Compound; Case; Method; Remark; net charge on the attacked Se by Bader partitioning [e]; Bader effective charge of the departing Se atom [e]; QTAIM charge of the molecule's attacking H atom [e]; Bader charge q(H) of the transferred atom [e]
non-crystalline GeSe2; reaction Se-Se + H2 → Se-H + H-Se of one molecule with one Se-Se bond, at one 2.34 Å bond picked as typical, with the attacked Se bonded to 1 Se and 1 Ge, and the leaving Se to 1 Se and 1 Ge at an angle of 102° to the bond, in the product; r2SCAN+rVV10; a learned potential made the glass; -0.18; -0.19; -0.04; -0.04